First-principles data

Within PBEsol, randomly distributed substitutional Cl on Al sites in ScAl₃ [No. 221] (12.0 per 100 lattice sites, or 16% of the Al sites) (remark: many defects may have changed form on relaxing) is found to have a minimum interatomic distance r_min for Cl-Cl pairs of 2.88 angstrom, a closest Cl···Sc contact of 2.46 angstrom, a closest Cl···Al contact of 2.24 angstrom, a minimum interatomic distance r_min for Sc-Sc pairs of 3.58 angstrom, a closest Sc···Al contact of 2.75 angstrom and a minimum interatomic distance r_min for Al-Al pairs of 2.61 angstrom.